Relaxed structures from a DFT study of the gas-phase ligand exchange BBr2CH2CH3 + Zn(C2H5)2 → BBr(CH2CH3)2 + Zn(C2H5)Br

They can include metastable forms and fragments. Learned potentials proposed many of the starting structures.

A free molecule (1 B, 1 Br, 4 C and 10 H atoms, singlet), relaxed in ωB97X-D3(BJ):
16
pbc="F F F"
C -0.894 1.573 -1.323
H -1.155 2.56 -1.734
H -0.39 1.006 -2.123
H -1.837 1.05 -1.098
C -0.009 1.699 -0.079
H -0.508 2.313 0.694
H 0.909 2.27 -0.31
B 0.438 0.361 0.607
Br 1.55 0.541 2.182
C 0.043 -1.064 0.098
H 0.356 -1.103 -0.964
H -1.063 -1.065 0.031
C 0.541 -2.296 0.854
H 1.641 -2.327 0.882
H 0.193 -2.289 1.898
H 0.187 -3.228 0.385

The products' complex (1 B, 2 Br, 6 C, 15 H and 1 Zn atoms, singlet), relaxed in ωB97X-D3(BJ):
25
pbc="F F F"
C -1.824 -0.525 3.283
H -1.424 -1.539 3.128
H -2.643 -0.598 4.015
H -1.023 0.078 3.739
C -2.303 0.092 1.967
H -3.132 -0.512 1.553
H -2.737 1.091 2.159
B -1.261 0.272 0.793
Br -0.286 -1.609 0.381
Br 0.448 1.423 1.536
Zn 1.612 -0.07 0.008
C -1.705 0.916 -0.59
H -2.54 0.297 -0.964
H -2.147 1.9 -0.353
C -0.663 1.081 -1.698
H -1.098 1.525 -2.607
H 0.159 1.749 -1.388
H -0.232 0.111 -1.999
C 3.222 -0.236 -1.091
H 3.495 0.766 -1.465
H 4.056 -0.554 -0.443
C 3.044 -1.218 -2.257
H 3.961 -1.309 -2.866
H 2.787 -2.23 -1.904
H 2.235 -0.903 -2.938
